Relaxed structures from a DFT study of these cases:
- bis(ethylbenzene)molybdenum adsorbed on amorphous HfO2 with 6.7 OH per nm²
- the reaction O-H* + Mo(PhEt)2 → O-Mo(PhEt)(PhEt·H)* (Mo(PhEt)2 = bis(ethylbenzene)molybdenum) on amorphous HfO2 with 6.7 OH per nm²
- the reaction Mo(PhEt)2 → Mo(PhEt)* + PhEt (Mo(PhEt)2 = bis(ethylbenzene)molybdenum) on amorphous HfO2 with 6.7 OH per nm²

They can include metastable forms and reference structures, such as a clean host or a free molecule. Learned potentials proposed many of the starting structures, and made any amorphous part.

A slab (C8H24Hf28MoO63), relaxed in r2SCAN+rVV10 with the first 49 atoms held:
124
Lattice="11.0452 0 0 -0.3012 10.8186 0 0 0 35" pbc="T T F"
H 3.936 6.808 6
O 4.146 7.474 6.655
H 0.503 1.544 7.021
H 2.618 3.776 7.006
O 1.034 0.885 7.479
O 1.971 3.436 7.627
H 6.892 8.544 7.691
O 1.544 9.102 7.87
O 9.528 8.735 8.066
Hf 3.057 7.979 8.209
H 4.377 10.627 8.22
O 2.018 6.307 8.3
O 4.565 9.685 8.312
O 6.901 8.256 8.61
Hf -0.088 9.996 8.558
O 10.165 4.413 8.75
Hf 2.333 1.742 8.914
O 4.261 1.958 8.916
Hf 1.026 4.792 8.981
H 6.879 6.044 8.958
O 9.872 0.572 9.287
O 6.962 5.309 9.578
O 7.57 2.533 9.751
Hf 8.725 8.243 9.782
O 1.72 0.124 9.932
Hf 5.617 9.168 10.042
O 1.548 3.061 10.13
Hf 8.717 4.309 10.109
O 3.958 7.954 10.117
Hf 5.618 2.347 10.356
O 9.403 6.454 10.39
O 10.53 9.066 10.431
O 5.564 0.263 10.567
Hf 8.797 1.012 10.78
O 7.66 9.826 10.836
O 0.983 5.385 10.872
O 5.046 4.194 10.951
O 6.887 7.56 10.973
O 9.74 2.813 11.216
Hf 6.206 5.764 11.69
O 1.466 8.172 11.661
Hf 0.732 10.249 11.7
Hf -0.152 6.857 11.828
Hf 0.517 3.438 11.92
O 7.726 4.499 11.956
O 4.279 2.08 12.061
O 6.846 1.814 12.203
Hf 3.387 7.977 12.179
O 5.192 9.052 12.168
O 9.951 0.161 12.265
O 0.985 1.463 12.325
O 4.171 6.113 12.325
Hf 5.15 0.299 12.633
O 10.308 5.048 12.63
O 2.806 10.177 12.55
Hf 7.382 8.703 12.747
Hf 4.024 4.011 12.752
O 9.415 8.095 12.79
O 2.102 3.848 13.163
O 6.72 6.895 13.462
O 6.682 10.462 13.504
Hf 7.487 3.131 13.596
O 5.762 4.22 13.615
O 0.461 9.901 13.724
O 0.42 6.861 13.94
Hf 10.789 1.064 13.977
O -0.043 3.146 14.152
O 3.069 8.127 14.239
O 8.863 1.729 14.253
O 4.426 0.203 14.533
O 8.245 4.741 14.735
Hf 10.216 5.113 14.655
Hf 10.17 8.583 14.74
O 7.951 8.765 14.827
Hf 2.258 10.1 14.755
H 5.812 4.845 14.919
O 3.213 5.189 15.01
Hf 7.928 0.131 15.149
O 1.599 1.208 15.05
O 6.586 1.881 15.132
Hf 1.867 3.271 15.148
Hf 1.977 6.842 15.349
O 3.892 2.844 15.382
Hf 7.428 6.698 15.365
O 9.642 10.51 15.375
O 9.467 6.843 15.611
O 5.898 5.291 15.839
O 0.814 5.083 15.872
O 1.031 8.637 15.854
Hf 4.966 1.311 16.113
H 8.465 3.131 16.437
O 3.139 10.657 16.712
O 6.254 10.672 16.706
Hf 4.207 4.705 16.786
O 6.631 7.645 16.939
H 6.17 9.739 16.988
H 10.109 1.312 17.055
O 3.033 6.517 17.131
C 9.075 3.22 17.322
O 2.264 3.713 17.331
H 6.06 7.138 17.538
H 2.606 10.539 17.502
Mo 0.068 4.09 17.566
C 9.973 2.181 17.69
O 4.924 2.788 17.68
H 2.461 2.933 17.863
H 8.28 5.189 17.87
H 3.216 6.952 17.967
C 8.964 4.388 18.134
H 5.495 2.836 18.452
O 4.966 5.549 18.463
C 10.796 2.321 18.84
H 5.704 5.206 18.971
H 0.47 1.546 19.087
C 9.768 4.491 19.298
C 10.692 3.477 19.668
H 9.767 5.419 19.862
H 1.477 3.137 20.708
C 0.512 3.626 20.886
H 0.728 4.686 21.053
H 10.695 1.969 21.991
C 10.906 3.03 22.135
H 9.959 3.529 22.349
H 0.507 3.135 23.009

A slab (C8H24Hf28MoO63), relaxed in r2SCAN+rVV10 with the first 49 atoms held:
124
Lattice="11.0452 0 0 -0.3012 10.8186 0 0 0 35" pbc="T T F"
H 3.936 6.808 6
O 4.146 7.474 6.655
H 0.503 1.544 7.021
H 2.618 3.776 7.006
O 1.034 0.885 7.479
O 1.971 3.436 7.627
H 6.892 8.544 7.691
O 1.544 9.102 7.87
O 9.528 8.735 8.066
Hf 3.057 7.979 8.209
H 4.377 10.627 8.22
O 2.018 6.307 8.3
O 4.565 9.685 8.312
O 6.901 8.256 8.61
Hf -0.088 9.996 8.558
O 10.165 4.413 8.75
Hf 2.333 1.742 8.914
O 4.261 1.958 8.916
Hf 1.026 4.792 8.981
H 6.879 6.044 8.958
O 9.872 0.572 9.287
O 6.962 5.309 9.578
O 7.57 2.533 9.751
Hf 8.725 8.243 9.782
O 1.72 0.124 9.932
Hf 5.617 9.168 10.042
O 1.548 3.061 10.13
Hf 8.717 4.309 10.109
O 3.958 7.954 10.117
Hf 5.618 2.347 10.356
O 9.403 6.454 10.39
O 10.53 9.066 10.431
O 5.564 0.263 10.567
Hf 8.797 1.012 10.78
O 7.66 9.826 10.836
O 0.983 5.385 10.872
O 5.046 4.194 10.951
O 6.887 7.56 10.973
O 9.74 2.813 11.216
Hf 6.206 5.764 11.69
O 1.466 8.172 11.661
Hf 0.732 10.249 11.7
Hf -0.152 6.857 11.828
Hf 0.517 3.438 11.92
O 7.726 4.499 11.956
O 4.279 2.08 12.061
O 6.846 1.814 12.203
Hf 3.387 7.977 12.179
O 5.192 9.052 12.168
O 9.954 0.161 12.263
O 0.985 1.463 12.326
O 4.171 6.113 12.325
Hf 5.15 0.3 12.633
O 10.308 5.047 12.63
O 2.807 10.178 12.55
Hf 7.382 8.702 12.747
Hf 4.024 4.011 12.754
O 9.415 8.094 12.79
O 2.101 3.847 13.163
O 6.722 6.894 13.462
O 6.682 10.461 13.504
Hf 7.487 3.132 13.596
O 5.763 4.222 13.615
O 0.462 9.902 13.724
O 0.419 6.862 13.938
Hf 10.79 1.063 13.977
O 8.863 1.726 14.246
O -0.044 3.145 14.156
O 3.069 8.129 14.238
O 4.427 0.203 14.533
O 8.247 4.737 14.742
Hf 10.218 5.113 14.655
Hf 10.17 8.583 14.741
O 7.952 8.764 14.828
Hf 2.26 10.1 14.754
H 5.814 4.847 14.918
O 3.213 5.189 15.006
Hf 7.928 0.131 15.148
O 1.601 1.207 15.05
O 6.588 1.881 15.133
Hf 1.867 3.268 15.149
Hf 1.977 6.842 15.348
O 3.895 2.845 15.377
Hf 7.431 6.698 15.366
O 9.642 10.511 15.376
O 9.469 6.843 15.612
O 5.899 5.293 15.838
O 0.814 5.088 15.871
O 1.03 8.636 15.854
Hf 4.967 1.311 16.113
H 8.531 3.047 16.412
O 3.141 10.657 16.711
O 6.255 10.673 16.707
Hf 4.208 4.705 16.782
O 6.637 7.642 16.944
H 6.171 9.74 16.988
H 10.203 1.278 17.1
O 3.038 6.521 17.125
C 9.119 3.165 17.309
O 2.27 3.717 17.322
H 6.067 7.135 17.543
H 2.608 10.537 17.501
Mo 0.079 4.094 17.569
C 10.037 2.157 17.714
O 4.921 2.787 17.68
H 8.248 5.112 17.817
H 2.469 2.949 17.871
H 3.227 6.957 17.959
C 8.955 4.34 18.102
H 5.48 2.832 18.46
O 4.949 5.543 18.471
C 10.835 2.342 18.875
H 5.673 5.193 18.995
H 0.522 1.587 19.141
C 9.734 4.484 19.277
C 10.684 3.507 19.683
H 9.689 5.419 19.827
H 2.376 4.252 20.024
H 2.21 2.522 20.356
C 1.976 3.522 20.731
C 0.473 3.714 20.922
H 0.289 4.725 21.296
H 0.122 3.03 21.705
H 2.509 3.642 21.677

A slab (C16H34Hf28MoO63), relaxed in r2SCAN+rVV10 with the first 49 atoms held:
142
Lattice="11.0452 0 0 -0.3012 10.8186 0 0 0 35" pbc="T T F"
H 3.936 6.808 6
O 4.146 7.474 6.655
H 0.503 1.544 7.021
H 2.618 3.776 7.005
O 1.034 0.885 7.479
O 1.971 3.436 7.627
H 6.892 8.544 7.691
O 1.544 9.102 7.87
O 9.528 8.735 8.066
Hf 3.057 7.979 8.209
H 4.377 10.627 8.22
O 2.018 6.307 8.3
O 4.565 9.685 8.312
O 6.901 8.256 8.61
Hf -0.088 9.996 8.558
O 10.165 4.413 8.75
Hf 2.333 1.742 8.914
O 4.261 1.958 8.916
Hf 1.026 4.792 8.981
H 6.879 6.044 8.958
O 9.872 0.572 9.287
O 6.962 5.309 9.578
O 7.57 2.533 9.751
Hf 8.725 8.243 9.782
O 1.72 0.124 9.932
Hf 5.617 9.168 10.042
O 1.548 3.061 10.13
Hf 8.717 4.309 10.109
O 3.958 7.954 10.117
Hf 5.618 2.347 10.356
O 9.403 6.454 10.39
O 10.53 9.066 10.431
O 5.564 0.263 10.567
Hf 8.797 1.012 10.78
O 7.66 9.826 10.836
O 0.983 5.385 10.872
O 5.046 4.194 10.951
O 6.887 7.56 10.973
O 9.74 2.813 11.216
Hf 6.206 5.764 11.69
O 1.466 8.172 11.661
Hf 0.732 10.249 11.7
Hf -0.152 6.857 11.828
Hf 0.517 3.438 11.92
O 7.726 4.499 11.956
O 4.279 2.08 12.061
O 6.846 1.814 12.203
Hf 3.387 7.977 12.179
O 5.192 9.052 12.168
O 9.959 0.169 12.264
O 0.986 1.485 12.345
O 4.179 6.117 12.34
O 2.79 10.181 12.543
Hf 5.151 0.297 12.63
O 10.297 5.041 12.602
Hf 7.393 8.712 12.734
Hf 4.036 3.985 12.797
O 9.411 8.095 12.787
O 2.084 3.926 13.156
O 6.748 6.893 13.457
O 6.697 10.469 13.476
Hf 7.491 3.135 13.6
O 5.796 4.276 13.606
O 0.447 9.909 13.73
O 0.382 6.875 13.932
Hf 10.796 1.071 13.997
O -0.059 3.164 14.233
O 3.006 8.11 14.24
O 8.868 1.738 14.263
O 4.452 0.083 14.528
Hf 10.227 5.158 14.589
O 8.285 4.706 14.804
Hf 10.157 8.602 14.754
O 7.953 8.778 14.82
Hf 2.244 10.077 14.762
H 5.796 4.864 14.933
Hf 7.912 0.141 15.132
O 1.571 1.231 15.079
O 6.568 1.886 15.079
O 3.898 2.826 15.118
Hf 1.885 3.338 15.146
O 3.21 5.223 15.061
Hf 7.4 6.71 15.344
Hf 1.933 6.799 15.379
O 9.63 10.529 15.402
O 9.439 6.851 15.636
O 0.743 5.054 15.843
O 5.895 5.305 15.855
O 0.991 8.63 15.867
Hf 4.907 1.345 16.023
O 3.094 10.71 16.706
O 6.23 10.712 16.683
O 6.442 7.775 16.776
Hf 4.226 4.73 16.887
H 6.104 9.762 16.892
O 2.374 3.603 17.244
O 2.94 6.504 17.211
H 5.85 7.265 17.347
H 2.751 0.032 17.405
H 1.666 4.205 17.512
O 4.951 2.771 17.557
H 7.333 5.789 17.884
H 7.392 3.359 18.015
H 3.142 7.052 17.972
H 8.933 7.91 18.171
H 8.983 5.487 18.42
H 5.216 2.835 18.487
O 5.026 5.439 18.523
C 7.923 5.388 18.713
C 7.52 3.962 18.908
H 8.651 9.383 19.088
H 6.657 7.939 19.178
C 8.765 8.301 19.175
H 3.205 2.724 19.641
H 2.554 5.106 19.594
C 7.515 7.684 19.807
H 9.656 8.096 19.774
C 7.596 6.195 19.937
C 7.477 3.361 20.14
H 7.362 2.286 20.23
C 3.594 3.407 20.385
C 3.158 4.746 20.419
Mo 5.473 4.666 20.361
H 7.333 8.12 20.795
C 7.535 5.589 21.168
H 3.446 6.743 21.236
C 7.458 4.169 21.316
C 3.719 5.698 21.296
C 4.494 2.964 21.414
H 4.791 1.925 21.464
H 7.453 6.206 22.056
H 7.529 3.719 22.294
C 4.602 5.249 22.343
C 4.83 3.857 22.46
H 5.251 7.175 22.96
H 5.505 3.519 23.239
C 5.039 6.201 23.414
H 5.974 5.846 23.858
H 3.042 6.723 24.086
C 3.98 6.355 24.507
H 3.775 5.395 24.983
H 4.307 7.056 25.276

A slab (C8H24Hf28MoO63), relaxed in r2SCAN+rVV10 with the first 49 atoms held:
124
Lattice="11.0452 0 0 -0.3012 10.8186 0 0 0 35" pbc="T T F"
H 3.936 6.808 6
O 4.147 7.473 6.655
H 0.503 1.544 7.021
H 2.618 3.776 7.005
O 1.034 0.885 7.479
O 1.971 3.436 7.627
H 6.892 8.544 7.691
O 1.544 9.102 7.869
O 9.528 8.735 8.066
Hf 3.057 7.979 8.209
H 4.377 10.627 8.22
O 2.018 6.307 8.3
O 4.565 9.685 8.311
O 6.901 8.257 8.61
Hf -0.088 9.996 8.559
O 10.165 4.413 8.75
Hf 2.333 1.742 8.914
O 4.261 1.958 8.916
Hf 1.026 4.792 8.981
H 6.879 6.044 8.958
O 9.872 0.572 9.287
O 6.962 5.309 9.578
O 7.571 2.533 9.751
Hf 8.725 8.243 9.782
O 1.72 0.124 9.932
Hf 5.617 9.168 10.042
O 1.548 3.061 10.13
Hf 8.717 4.309 10.109
O 3.958 7.954 10.117
Hf 5.618 2.347 10.356
O 9.403 6.454 10.389
O 10.53 9.066 10.431
O 5.564 0.263 10.567
Hf 8.797 1.012 10.78
O 7.66 9.826 10.836
O 0.983 5.385 10.872
O 5.046 4.194 10.951
O 6.887 7.56 10.973
O 9.74 2.813 11.216
Hf 6.206 5.764 11.69
O 1.466 8.172 11.661
Hf 0.733 10.249 11.7
Hf -0.152 6.857 11.828
Hf 0.517 3.438 11.92
O 7.726 4.499 11.956
O 4.279 2.079 12.061
O 6.846 1.814 12.203
Hf 3.387 7.977 12.179
O 5.192 9.052 12.168
O 9.978 0.17 12.237
O 4.168 6.109 12.331
O 1.008 1.485 12.36
O 2.807 10.167 12.523
Hf 5.149 0.299 12.629
O 10.307 5.042 12.601
Hf 4.01 4.002 12.756
O 9.39 8.078 12.78
Hf 7.375 8.693 12.75
O 2.079 3.865 13.193
O 6.723 6.884 13.471
O 6.679 10.456 13.504
Hf 7.459 3.117 13.625
O 5.748 4.227 13.615
O 0.46 9.89 13.716
O 0.384 6.887 13.939
Hf 10.782 1.081 13.962
O 8.847 1.712 14.244
O -0.08 3.155 14.234
O 3.002 8.109 14.247
O 4.399 0.214 14.5
Hf 10.212 5.143 14.587
Hf 10.149 8.557 14.747
O 8.27 4.686 14.803
O 7.94 8.76 14.846
Hf 2.253 10.075 14.752
H 5.774 4.87 14.924
O 3.179 5.215 15.049
O 6.559 1.856 15.116
Hf 7.894 0.132 15.154
O 1.486 1.192 15.199
Hf 1.838 3.338 15.216
O 9.641 10.511 15.304
O 3.852 2.855 15.352
Hf 7.407 6.692 15.388
Hf 1.935 6.803 15.402
O 9.445 6.816 15.622
O 0.732 5.057 15.836
O 5.866 5.317 15.838
O 0.973 8.664 15.925
Hf 4.898 1.311 16.111
O 3.139 10.646 16.689
O 6.181 10.663 16.676
Hf 4.195 4.684 16.837
H 8.825 2.192 16.987
O 6.642 7.641 16.97
H 6.084 9.736 16.969
Mo 0.044 10.58 17.027
O 2.975 6.499 17.183
O 2.352 3.65 17.289
H 2.441 10.703 17.393
O 5.082 2.824 17.608
H 10.12 3.184 17.615
H 6.08 7.136 17.579
H 1.692 4.23 17.685
C 9.423 2.383 17.892
H 8.246 10.596 17.943
H 3.167 6.971 17.997
C 9.287 10.683 18.249
C 10.206 1.157 18.276
H 5.721 2.864 18.324
O 4.929 5.551 18.502
H 1.046 2.17 18.637
H 9.497 8.535 18.553
C 9.991 9.498 18.612
C 0.524 1.221 18.679
H 7.927 3.766 18.652
C 1.265 0.052 19.039
C 8.48 2.882 18.989
C 0.318 9.599 18.97
H 5.55 5.18 19.131
H 0.893 8.696 19.146
H 7.768 2.096 19.261
H 2.28 0.14 19.416
H 9.031 3.147 19.892

A slab (C16H34Hf28MoO63), relaxed in r2SCAN+rVV10 with the first 49 atoms held:
142
Lattice="11.0452 0 0 -0.3012 10.8186 0 0 0 35" pbc="T T F"
H 3.936 6.808 6
O 4.146 7.474 6.655
H 0.503 1.544 7.021
H 2.618 3.776 7.005
O 1.034 0.885 7.479
O 1.971 3.436 7.627
H 6.892 8.544 7.691
O 1.544 9.102 7.87
O 9.528 8.735 8.066
Hf 3.057 7.979 8.209
H 4.377 10.627 8.22
O 2.018 6.307 8.3
O 4.565 9.685 8.312
O 6.901 8.256 8.61
Hf -0.088 9.996 8.558
O 10.165 4.413 8.75
Hf 2.333 1.742 8.914
O 4.261 1.958 8.916
Hf 1.026 4.792 8.981
H 6.879 6.044 8.958
O 9.872 0.572 9.287
O 6.962 5.309 9.578
O 7.57 2.533 9.751
Hf 8.725 8.243 9.782
O 1.72 0.124 9.932
Hf 5.617 9.168 10.042
O 1.548 3.061 10.13
Hf 8.717 4.309 10.109
O 3.958 7.954 10.117
Hf 5.618 2.347 10.356
O 9.403 6.454 10.39
O 10.53 9.066 10.431
O 5.564 0.263 10.567
Hf 8.797 1.012 10.78
O 7.66 9.826 10.836
O 0.983 5.385 10.872
O 5.046 4.194 10.951
O 6.887 7.56 10.973
O 9.74 2.813 11.216
Hf 6.206 5.764 11.69
O 1.466 8.172 11.661
Hf 0.732 10.249 11.7
Hf -0.152 6.857 11.828
Hf 0.517 3.438 11.92
O 7.726 4.499 11.956
O 4.279 2.08 12.061
O 6.846 1.814 12.203
Hf 3.387 7.977 12.179
O 5.192 9.052 12.168
O 9.958 0.161 12.263
O 0.98 1.476 12.338
O 4.175 6.113 12.331
O 2.804 10.181 12.549
Hf 5.14 0.301 12.647
O 10.297 5.037 12.599
Hf 7.389 8.693 12.732
Hf 4.027 4.003 12.775
O 9.414 8.09 12.791
O 2.089 3.86 13.153
O 6.743 6.88 13.461
O 6.701 10.458 13.457
Hf 7.48 3.127 13.603
O 5.774 4.241 13.625
O 0.464 9.907 13.727
O 0.401 6.864 13.916
Hf 10.795 1.063 13.988
O -0.067 3.155 14.235
O 3.031 8.113 14.241
O 8.868 1.735 14.262
O 4.439 0.191 14.541
Hf 10.234 5.151 14.586
O 8.283 4.702 14.821
Hf 10.186 8.593 14.751
O 7.939 8.757 14.83
Hf 2.278 10.107 14.752
H 5.783 4.921 14.916
O 3.205 5.162 15.002
Hf 7.911 0.116 15.107
O 1.564 1.221 15.077
O 6.586 1.86 15.111
Hf 1.875 3.327 15.16
O 3.891 2.822 15.306
Hf 7.435 6.719 15.37
Hf 1.957 6.792 15.368
O 9.63 10.512 15.385
O 9.471 6.842 15.623
O 0.754 5.046 15.828
O 5.864 5.377 15.831
O 0.994 8.61 15.861
Hf 4.977 1.364 16.172
O 6.248 10.589 16.637
O 3.106 10.681 16.699
H 8.349 2.247 16.803
Hf 4.219 4.616 16.812
H 6.166 9.639 16.857
O 6.695 7.645 17.008
O 2.988 6.465 17.136
H 7.359 4.418 17.207
O 2.352 3.58 17.266
H 10.966 1.396 17.398
H 2.475 10.718 17.424
H 6.072 7.137 17.55
O 5.204 2.875 17.567
H 1.687 4.183 17.618
C 8.263 2.583 17.829
H 8.667 10.74 17.871
H 3.179 6.879 17.98
C 7.763 3.887 18.059
H 0.073 10.664 18.083
C 10.9 0.783 18.298
O 4.799 5.503 18.545
H 4.546 10.631 18.552
C 9.441 0.5 18.669
H 3.212 1.738 18.668
C 8.682 1.77 18.901
H 0.372 1.306 19.106
H 5.338 4.925 19.098
C 4.899 0.571 19.328
Mo 6.426 2.429 19.3
C 7.606 4.424 19.346
H 6.757 9.76 19.266
H 7.277 5.443 19.491
C 3.696 1.437 19.598
H 9.103 10.698 19.566
H 3.715 3.611 20.141
H 2.927 0.925 20.205
C 8.562 2.327 20.202
C 5.885 0.387 20.299
C 4.24 2.67 20.261
H 4.839 8.533 20.275
C 6.455 9.984 20.293
C 7.984 3.596 20.441
H 6.367 7.898 20.874
C 5.719 8.775 20.874
H 7.366 10.174 20.868
H 8.841 1.705 21.046
C 5.211 2.564 21.249
C 6.03 1.398 21.293
H 7.879 3.96 21.455
H 5.421 3.384 21.924
H 5.392 8.963 21.899
H 6.786 1.292 22.059

A slab (C16H34Hf28MoO63), relaxed in r2SCAN+rVV10 with the first 49 atoms held:
142
Lattice="11.0452 0 0 -0.3012 10.8186 0 0 0 35" pbc="T T F"
H 3.936 6.808 6
O 4.146 7.474 6.655
H 0.503 1.544 7.021
H 2.618 3.776 7.006
O 1.034 0.885 7.479
O 1.971 3.436 7.627
H 6.892 8.544 7.691
O 1.544 9.102 7.87
O 9.528 8.735 8.066
Hf 3.057 7.979 8.209
H 4.377 10.627 8.22
O 2.018 6.307 8.3
O 4.565 9.685 8.312
O 6.901 8.256 8.61
Hf -0.088 9.996 8.558
O 10.165 4.413 8.75
Hf 2.333 1.742 8.914
O 4.261 1.958 8.916
Hf 1.026 4.792 8.981
H 6.879 6.044 8.958
O 9.872 0.572 9.287
O 6.962 5.309 9.578
O 7.57 2.533 9.751
Hf 8.725 8.243 9.782
O 1.72 0.124 9.932
Hf 5.617 9.168 10.042
O 1.548 3.061 10.13
Hf 8.717 4.309 10.109
O 3.958 7.954 10.117
Hf 5.618 2.347 10.356
O 9.403 6.454 10.39
O 10.53 9.066 10.431
O 5.564 0.263 10.567
Hf 8.797 1.012 10.78
O 7.66 9.826 10.836
O 0.983 5.385 10.872
O 5.046 4.194 10.951
O 6.887 7.56 10.973
O 9.74 2.813 11.216
Hf 6.206 5.764 11.69
O 1.466 8.172 11.661
Hf 0.732 10.249 11.7
Hf -0.152 6.857 11.828
Hf 0.517 3.438 11.92
O 7.726 4.499 11.956
O 4.279 2.08 12.061
O 6.846 1.814 12.203
Hf 3.387 7.977 12.179
O 5.192 9.052 12.168
O 9.979 0.156 12.243
O 0.99 1.476 12.332
O 4.161 6.107 12.33
Hf 5.148 0.3 12.634
O 10.311 5.042 12.628
O 2.812 10.183 12.551
Hf 7.376 8.696 12.749
Hf 3.997 4.006 12.751
O 9.414 8.092 12.789
O 2.077 3.838 13.208
O 6.723 6.886 13.46
O 6.677 10.454 13.509
Hf 7.48 3.129 13.595
O 5.741 4.204 13.615
O 0.472 9.906 13.721
O 0.431 6.857 13.922
Hf 10.804 1.067 13.971
O 8.858 1.703 14.187
O -0.062 3.146 14.227
O 3.081 8.136 14.231
O 4.426 0.245 14.53
Hf 10.241 5.112 14.642
O 8.269 4.728 14.746
Hf 10.181 8.585 14.729
O 7.947 8.754 14.832
Hf 2.271 10.124 14.753
H 5.806 4.865 14.88
O 3.201 5.169 15.041
Hf 7.934 0.132 15.143
O 1.603 1.204 15.072
O 6.602 1.885 15.147
Hf 1.843 3.313 15.255
Hf 1.995 6.848 15.338
Hf 7.457 6.692 15.367
O 9.641 10.501 15.352
O 3.864 2.836 15.457
O 9.492 6.842 15.607
O 5.907 5.316 15.802
O 1.029 8.634 15.847
O 0.798 5.13 15.906
Hf 4.98 1.321 16.139
H 8.853 2.885 16.15
H 10.718 1.256 16.712
O 3.197 10.597 16.707
O 6.276 10.675 16.716
Hf 4.259 4.724 16.797
O 6.751 7.574 17.016
H 6.19 9.752 17.018
C 9.344 2.925 17.108
O 3.134 6.599 17.085
C 10.404 2.018 17.411
O 2.35 3.828 17.439
H 0.021 6.766 17.416
H 2.689 10.437 17.507
H 6.249 7.009 17.629
O 4.991 2.803 17.687
Mo 0.072 4.096 17.739
H 3.341 7.176 17.821
H 2.567 3.035 17.946
H 8.077 4.544 17.86
H 1.857 1.197 18.055
C 8.894 3.864 18.078
H -0.03 10.142 18.288
H 5.623 2.966 18.395
O 5.18 5.463 18.439
H 8.989 7.661 18.362
C -0.148 6.662 18.478
C 0.036 2.101 18.662
C 1.193 1.183 18.932
H 1.774 5.783 18.889
C 9.742 7.241 19.019
C 0.459 10.553 19.174
C 9.547 3.9 19.332
H 4.889 5.669 19.326
C 0.832 6.109 19.315
H 1.311 9.908 19.412
C 10.617 3.024 19.64
H 1.767 1.558 19.787
H 9.294 4.685 20.033
H -0.243 10.489 20.007
H 3.059 4.643 20.227
C 9.586 7.279 20.391
H 0.085 3.106 20.591
C 0.657 6.125 20.712
H 3.463 6.286 20.758
H 8.71 7.747 20.824
C 3.059 5.322 21.083
C 10.564 6.726 21.229
C 1.658 5.499 21.649
H 3.733 4.909 21.835
H 1.279 4.517 21.959
H 10.433 6.771 22.306
H 1.701 6.097 22.564

A slab (C16H34Hf28MoO63), relaxed in r2SCAN+rVV10 with the first 49 atoms held:
142
Lattice="11.0452 0 0 -0.3012 10.8186 0 0 0 35" pbc="T T F"
H 3.936 6.808 6
O 4.146 7.474 6.655
H 0.503 1.544 7.021
H 2.618 3.776 7.006
O 1.034 0.885 7.479
O 1.971 3.436 7.627
H 6.892 8.544 7.691
O 1.544 9.102 7.87
O 9.528 8.735 8.066
Hf 3.057 7.979 8.209
H 4.377 10.627 8.22
O 2.018 6.307 8.3
O 4.565 9.685 8.312
O 6.901 8.256 8.61
Hf -0.088 9.996 8.558
O 10.165 4.413 8.75
Hf 2.333 1.742 8.914
O 4.261 1.958 8.916
Hf 1.026 4.792 8.981
H 6.879 6.044 8.958
O 9.872 0.572 9.287
O 6.962 5.309 9.578
O 7.57 2.533 9.751
Hf 8.725 8.243 9.782
O 1.72 0.124 9.932
Hf 5.617 9.168 10.042
O 1.548 3.061 10.13
Hf 8.717 4.309 10.109
O 3.958 7.954 10.117
Hf 5.618 2.347 10.356
O 9.403 6.454 10.39
O 10.53 9.066 10.431
O 5.564 0.263 10.567
Hf 8.797 1.012 10.78
O 7.66 9.826 10.836
O 0.983 5.385 10.872
O 5.046 4.194 10.951
O 6.887 7.56 10.973
O 9.74 2.813 11.216
Hf 6.206 5.764 11.69
O 1.466 8.172 11.661
Hf 0.732 10.249 11.7
Hf -0.152 6.857 11.828
Hf 0.517 3.438 11.92
O 7.726 4.499 11.956
O 4.279 2.08 12.061
O 6.846 1.814 12.203
Hf 3.387 7.977 12.179
O 5.192 9.052 12.168
O 9.976 0.153 12.246
O 0.993 1.47 12.328
O 4.171 6.112 12.33
Hf 5.154 0.301 12.632
O 10.311 5.045 12.635
O 2.809 10.178 12.551
Hf 7.383 8.7 12.748
Hf 4.02 4.005 12.758
O 9.416 8.095 12.791
O 2.095 3.851 13.177
O 6.73 6.891 13.464
O 6.679 10.455 13.51
Hf 7.485 3.135 13.596
O 5.759 4.225 13.623
O 0.467 9.906 13.724
O 0.421 6.859 13.934
Hf 10.799 1.063 13.969
O 8.86 1.705 14.18
O -0.047 3.144 14.18
O 3.074 8.135 14.236
O 4.42 0.248 14.52
Hf 10.23 5.112 14.659
Hf 10.178 8.589 14.739
Hf 2.271 10.114 14.748
O 8.26 4.726 14.756
O 7.957 8.763 14.833
H 5.805 4.87 14.924
O 3.205 5.189 15.023
Hf 7.936 0.135 15.145
O 1.603 1.208 15.057
O 6.61 1.888 15.146
Hf 1.867 3.278 15.175
Hf 1.982 6.845 15.341
O 3.885 2.844 15.382
Hf 7.451 6.696 15.368
O 9.647 10.522 15.378
O 9.484 6.845 15.617
O 5.896 5.322 15.843
O 1.026 8.64 15.848
O 0.808 5.1 15.899
Hf 4.98 1.326 16.122
H 8.963 2.562 16.215
O 3.183 10.641 16.697
O 6.263 10.672 16.704
Hf 4.212 4.724 16.799
O 6.714 7.628 16.984
H 6.176 9.743 16.991
O 3.089 6.578 17.098
C 9.352 2.806 17.193
H 10.724 1.108 17.268
O 2.283 3.736 17.361
H 8.061 4.556 17.411
H 2.808 10.309 17.515
Mo 0.077 4.059 17.599
H 6.2 7.082 17.594
O 4.94 2.803 17.665
C 10.357 1.986 17.79
C 8.867 3.978 17.846
H 2.514 2.957 17.884
H 3.034 7.05 17.935
H 5.482 2.973 18.442
H 1.067 9.716 18.454
O 4.976 5.331 18.556
H 10.75 7.67 18.587
H 1.541 1.023 18.883
C 10.948 2.377 19.02
C 1.445 8.865 19.008
C 9.448 4.347 19.075
H 4.677 6.066 19.093
C 0.666 7.714 19.087
H 9.152 5.278 19.547
C 2.681 8.898 19.639
H 3.294 9.794 19.609
C 1 1.579 19.66
C 10.466 3.547 19.668
H 0.515 5.723 19.849
C 1.125 6.618 19.798
H 1.722 2.263 20.125
C 3.15 7.781 20.338
H 10.505 10.728 20.283
H 2.923 4.579 20.423
C 2.376 6.624 20.43
H 10.933 3.859 20.596
C 0.468 0.615 20.723
H 4.115 7.832 20.828
H 1.272 0.042 21.188
C 2.823 5.384 21.162
H 4.973 5.697 21.311
H 10.988 1.172 21.501
H 2.009 5.074 21.825
C 4.114 5.502 21.956
H 4.317 4.57 22.484
H 4.056 6.3 22.699
